crystal  symmetry  case  theory  remark  principal ¹³C hyperfine value (smallest in size) [MHz]  principal ¹³C hyperfine value (middle in size) [MHz]  principal ¹³C hyperfine value (largest in size) [MHz]  core-polarization part of the isotropic ¹³C hyperfine coupling [MHz]
4H-SiC  -  boron-magnesium pair (B_Si–Mg_Si), 4H polytype, charge 0, spin 3/2, on the quasi-cubic site of Si and the quasi-cubic site of Si, about C1 symmetry, nucleus: C with 1 B at 1.77 Å and 3 Si at 1.89 to 1.90 Å, 2.62 Å from the atom with the most spin  HSE06  the ground state is unsure  14.3  14.7  24.6  -3.77
C  Fd-3m  Ge on C's site next to Mg on C's site, charge -1, spin 1/2, about Cs symmetry, nucleus: C with 4 C at 1.49 to 1.58 Å, 2.24 Å from the atom with the most spin, mean of 2 alike  HSE06  -  34.1  34.4  38.9  -0.30